{"compound": "zinc-blende aluminum nitride", "system": "ruthenium substituting for aluminum, 12.5% Ru doping", "method": "DFT (r2SCAN)", "remark": "doubtful: the run may have ended in a false, metastable or unconverged electronic or spin state", "total spin moment per cell [μ_B]": 1, "maximum local spin moment [μ_B]": 0.565}